DFT results

## Na₂Mg₂RuH₈ (sodium magnesium ruthenium hydride) (Pbam), hole carriers
r²SCAN with spin–orbit coupling results
remark: The holes are so heavy that they may hop rather than move in bands, which the calculation assumes
thermopower at 900 K for a doping level of 1e+18 cm⁻³: 801 μV K⁻¹
thermopower at 900 K for a doping level of 1e+19 cm⁻³: 603 μV K⁻¹
thermopower at 900 K for a doping level of 1e+20 cm⁻³: 405 μV K⁻¹
thermopower at 900 K for a doping level of 1e+21 cm⁻³: 208 μV K⁻¹

## Bi₃InS₆ (bismuth indium sulfide) (R3m), free carriers (electrons)
r²SCAN with spin–orbit coupling results
remark: The undoped crystal's own electrons and holes change the coefficient by 10 μV/K or more up to 10¹⁸ per cm³ at 900 K, and the second set's often at heavier doping and lower temperature too. Those values hang on the gap, and on giving electrons and holes the same relaxation time. r2SCAN usually makes a gap too narrow. HSE06 gives these bands a gap of 0.81 eV
thermopower at 900 K for a doping level of 1e+18 cm⁻³: -292 μV K⁻¹
thermopower at 900 K for a doping level of 1e+19 cm⁻³: -288 μV K⁻¹
thermopower at 900 K for a doping level of 1e+20 cm⁻³: -122 μV K⁻¹

## GaPO₃S (P1), free carriers (electrons)
HSE06 with spin–orbit coupling results
thermopower at 900 K for a doping level of 1e+18 cm⁻³: -547 μV K⁻¹
thermopower at 900 K for a doping level of 1e+19 cm⁻³: -350 μV K⁻¹
thermopower at 900 K for a doping level of 1e+20 cm⁻³: -167 μV K⁻¹

## BaVO₂(PO₄) (P2₁/c), hole carriers
r²SCAN with spin–orbit coupling results
thermopower at 900 K for a doping level of 1e+18 cm⁻³: 797 μV K⁻¹
thermopower at 900 K for a doping level of 1e+19 cm⁻³: 598 μV K⁻¹
thermopower at 900 K for a doping level of 1e+20 cm⁻³: 400 μV K⁻¹
thermopower at 900 K for a doping level of 1e+21 cm⁻³: 207 μV K⁻¹

## Ba₇Cl₂F₁₂ (P6̄), hole carriers
HSE06 with spin–orbit coupling results
remark: The holes are so heavy that they may hop rather than move in bands, which the calculation assumes
thermopower at 900 K for a doping level of 1e+18 cm⁻³: 772 μV K⁻¹
thermopower at 900 K for a doping level of 1e+19 cm⁻³: 573 μV K⁻¹
thermopower at 900 K for a doping level of 1e+20 cm⁻³: 375 μV K⁻¹
thermopower at 900 K for a doping level of 1e+21 cm⁻³: 181 μV K⁻¹

## NbRhGe (Pnma), holes
r²SCAN with spin–orbit coupling results
remark: The undoped crystal's own electrons and holes change the coefficient by 10 μV/K or more up to 10²¹ per cm³ at 300 K, up to 10²¹ at 600 K and up to 10²¹ at 900 K, and the second set's often at heavier doping and lower temperature too. Those values hang on the overlap, and on giving electrons and holes the same relaxation time. HSE06 gives these bands no gap
thermopower at 900 K for a doping level of 1e+18 cm⁻³: 13 μV K⁻¹
thermopower at 900 K for a doping level of 1e+19 cm⁻³: 13 μV K⁻¹
thermopower at 900 K for a doping level of 1e+20 cm⁻³: 15 μV K⁻¹
thermopower at 900 K for a doping level of 1e+21 cm⁻³: 30 μV K⁻¹

## Li2BeH4 (P21/c), electrons
r²SCAN with spin–orbit coupling results
thermopower at 900 K for a doping level of 1e+18 cm⁻³: -610 μV K⁻¹
thermopower at 900 K for a doping level of 1e+19 cm⁻³: -413 μV K⁻¹
thermopower at 900 K for a doping level of 1e+20 cm⁻³: -224 μV K⁻¹
thermopower at 900 K for a doping level of 1e+21 cm⁻³: -79 μV K⁻¹

## β-MgMoO4 (C2/m), electrons
r²SCAN with spin–orbit coupling results
thermopower at 900 K for a doping level of 1e+18 cm⁻³: -815 μV K⁻¹
thermopower at 900 K for a doping level of 1e+19 cm⁻³: -617 μV K⁻¹
thermopower at 900 K for a doping level of 1e+20 cm⁻³: -419 μV K⁻¹
thermopower at 900 K for a doping level of 1e+21 cm⁻³: -224 μV K⁻¹

## SrYSi4N7 (P63mc), electrons
r²SCAN with spin–orbit coupling results
thermopower at 900 K for a doping level of 1e+18 cm⁻³: -588 μV K⁻¹
thermopower at 900 K for a doping level of 1e+19 cm⁻³: -392 μV K⁻¹
thermopower at 900 K for a doping level of 1e+20 cm⁻³: -218 μV K⁻¹
thermopower at 900 K for a doping level of 1e+21 cm⁻³: -100 μV K⁻¹

## La₃Y₁₃O₂₄ (lanthanum yttrium oxide) (C2), hole carriers
r²SCAN with spin–orbit coupling results
thermopower at 900 K for a doping level of 1e+18 cm⁻³: 771 μV K⁻¹
thermopower at 900 K for a doping level of 1e+19 cm⁻³: 573 μV K⁻¹
thermopower at 900 K for a doping level of 1e+20 cm⁻³: 375 μV K⁻¹
thermopower at 900 K for a doping level of 1e+21 cm⁻³: 180 μV K⁻¹

## YF3 (P-3c1), holes
r²SCAN with spin–orbit coupling results
thermopower at 900 K for a doping level of 1e+18 cm⁻³: 824 μV K⁻¹
thermopower at 900 K for a doping level of 1e+19 cm⁻³: 626 μV K⁻¹
thermopower at 900 K for a doping level of 1e+20 cm⁻³: 428 μV K⁻¹
thermopower at 900 K for a doping level of 1e+21 cm⁻³: 235 μV K⁻¹

## YAgSi (yttrium silver silicide) (P6̄2m), hole carriers
HSE06 with spin–orbit coupling results
thermopower at 900 K for a doping level of 1e+18 cm⁻³: -13 μV K⁻¹
thermopower at 900 K for a doping level of 1e+19 cm⁻³: -12 μV K⁻¹
thermopower at 900 K for a doping level of 1e+20 cm⁻³: -3 μV K⁻¹
thermopower at 900 K for a doping level of 1e+21 cm⁻³: 63 μV K⁻¹

## Ag₂MgSnSe₄ (silver magnesium tin selenide) (I4̄), free carriers (electrons)
HSE06 with spin–orbit coupling results
thermopower at 900 K for a doping level of 1e+18 cm⁻³: -401 μV K⁻¹
thermopower at 900 K for a doping level of 1e+19 cm⁻³: -213 μV K⁻¹
thermopower at 900 K for a doping level of 1e+20 cm⁻³: -83 μV K⁻¹

## PbS₃ (lead sulfide) (P2₁/m), free carriers (electrons)
HSE06 with spin–orbit coupling results
thermopower at 900 K for a doping level of 1e+18 cm⁻³: -201 μV K⁻¹
thermopower at 900 K for a doping level of 1e+19 cm⁻³: -356 μV K⁻¹
thermopower at 900 K for a doping level of 1e+20 cm⁻³: -188 μV K⁻¹
thermopower at 900 K for a doping level of 1e+21 cm⁻³: -73 μV K⁻¹

## Rb₂Bi₂(SeO₃)₃F₂ (Cm), free carriers (electrons)
r²SCAN with spin–orbit coupling results
thermopower at 900 K for a doping level of 1e+18 cm⁻³: -696 μV K⁻¹
thermopower at 900 K for a doping level of 1e+19 cm⁻³: -498 μV K⁻¹
thermopower at 900 K for a doping level of 1e+20 cm⁻³: -304 μV K⁻¹
thermopower at 900 K for a doping level of 1e+21 cm⁻³: -130 μV K⁻¹

## β-GaS (P63/mmc), electrons
HSE06 with spin–orbit coupling results
thermopower at 900 K for a doping level of 1e+18 cm⁻³: -725 μV K⁻¹
thermopower at 900 K for a doping level of 1e+19 cm⁻³: -527 μV K⁻¹
thermopower at 900 K for a doping level of 1e+20 cm⁻³: -329 μV K⁻¹
thermopower at 900 K for a doping level of 1e+21 cm⁻³: -138 μV K⁻¹

## RhGa3 (P42/mnm), holes
r²SCAN with spin–orbit coupling results
remark: The undoped crystal's own electrons and holes change the coefficient by 10 μV/K or more up to 10²¹ per cm³ at 300 K, up to 10²¹ at 600 K and up to 10²¹ at 900 K, and the second set's often at heavier doping and lower temperature too. Those values, of which some even have their sign reversed, hang on the overlap, and on giving electrons and holes the same relaxation time. HSE06 gives these bands no gap
thermopower at 900 K for a doping level of 1e+18 cm⁻³: -11 μV K⁻¹
thermopower at 900 K for a doping level of 1e+19 cm⁻³: -11 μV K⁻¹
thermopower at 900 K for a doping level of 1e+20 cm⁻³: -8 μV K⁻¹
thermopower at 900 K for a doping level of 1e+21 cm⁻³: 6 μV K⁻¹

## hexagonal Na₃P, free carriers (electrons)
r²SCAN with spin–orbit coupling results
thermopower at 900 K for a doping level of 1e+18 cm⁻³: -392 μV K⁻¹
thermopower at 900 K for a doping level of 1e+19 cm⁻³: -211 μV K⁻¹
thermopower at 900 K for a doping level of 1e+20 cm⁻³: -79 μV K⁻¹

## LuOI (P4/nmm), hole carriers
HSE06 with spin–orbit coupling results
thermopower at 900 K for a doping level of 1e+18 cm⁻³: 786 μV K⁻¹
thermopower at 900 K for a doping level of 1e+19 cm⁻³: 587 μV K⁻¹
thermopower at 900 K for a doping level of 1e+20 cm⁻³: 390 μV K⁻¹
thermopower at 900 K for a doping level of 1e+21 cm⁻³: 195 μV K⁻¹

## BaAsS2 (P21/c), electrons
r²SCAN with spin–orbit coupling results
thermopower at 900 K for a doping level of 1e+18 cm⁻³: -664 μV K⁻¹
thermopower at 900 K for a doping level of 1e+19 cm⁻³: -466 μV K⁻¹
thermopower at 900 K for a doping level of 1e+20 cm⁻³: -270 μV K⁻¹
thermopower at 900 K for a doping level of 1e+21 cm⁻³: -97 μV K⁻¹

## HgCd₂Te₃ (mercury cadmium telluride) (Cc), hole carriers
HSE06 with spin–orbit coupling results
thermopower at 900 K for a doping level of 1e+18 cm⁻³: 463 μV K⁻¹
thermopower at 900 K for a doping level of 1e+19 cm⁻³: 403 μV K⁻¹
thermopower at 900 K for a doping level of 1e+20 cm⁻³: 216 μV K⁻¹
thermopower at 900 K for a doping level of 1e+21 cm⁻³: 75 μV K⁻¹

## O1-NiO₂ (P3̄m1), free carriers (electrons)
HSE06 with spin–orbit coupling results
thermopower at 900 K for a doping level of 1e+18 cm⁻³: -789 μV K⁻¹
thermopower at 900 K for a doping level of 1e+19 cm⁻³: -591 μV K⁻¹
thermopower at 900 K for a doping level of 1e+20 cm⁻³: -394 μV K⁻¹
thermopower at 900 K for a doping level of 1e+21 cm⁻³: -207 μV K⁻¹

## NASICON-type KSn₂(PO₄)₃, hole carriers
HSE06 with spin–orbit coupling results
remark: The holes are so heavy that they may hop rather than move in bands, which the calculation assumes
thermopower at 900 K for a doping level of 1e+18 cm⁻³: 871 μV K⁻¹
thermopower at 900 K for a doping level of 1e+19 cm⁻³: 672 μV K⁻¹
thermopower at 900 K for a doping level of 1e+20 cm⁻³: 474 μV K⁻¹
thermopower at 900 K for a doping level of 1e+21 cm⁻³: 277 μV K⁻¹

## La₂ZnO₄ (lanthanum zinc oxide) (Pnma), hole carriers
r²SCAN with spin–orbit coupling results
thermopower at 900 K for a doping level of 1e+18 cm⁻³: 820 μV K⁻¹
thermopower at 900 K for a doping level of 1e+19 cm⁻³: 622 μV K⁻¹
thermopower at 900 K for a doping level of 1e+20 cm⁻³: 423 μV K⁻¹
thermopower at 900 K for a doping level of 1e+21 cm⁻³: 226 μV K⁻¹